3-layer stack of MoSi2N4 in AbBcBbA BcCaCcB AbBcBbA stacking, stacking written from the bottom layer up, anion sites capitalized | rev-vdW-DF2 with spin-orbit coupling (remark: not checked against measurements) | CBM weight on layer 2 from the bottom 100 % | CBM weight on layer 3 from the bottom 0.00 %
a stack of MoSe2, WSe2 and MoSe2 (bottom to top) in AbA BcB CbC stacking, sites lettered from the bottom, anions in capitals, strained to a common lattice | HSE06 on r2SCAN+rVV10 geometries (remark: not checked against measurements) | CBM weight on layer 2 from the bottom 0.00 % | CBM weight on layer 3 from the bottom 0.00 %
trilayer MoS$_{2}$/MoS$_{2}$/WS$_{2}$ (AbA/BaB/AbA, bottom layer first), sites labeled bottom to top, uppercase for anions and lowercase for cations, strained to the same lattice parameter | HSE06 on r2SCAN+rVV10 geometries (remark: not checked against measurements) | CBM weight on layer 2 from the bottom 100 % | CBM weight on layer 3 from the bottom 0.00 %
stack of α-In2Se3-type In2S3 (fourfold side down), α-In2Se3-type In2S3 (fourfold side down) and α-In2Se3-type In2S3 (fourfold side up) (bottom to top) in AbBcA BcCaB CbAaC stacking, stacking written from the bottom layer up, anion sites capitalized | r2SCAN+rVV10 (remark: not checked against measurements; rough, as the gap is nearly or fully closed) | CBM weight on layer 2 from the bottom 5 % | CBM weight on layer 3 from the bottom 1 %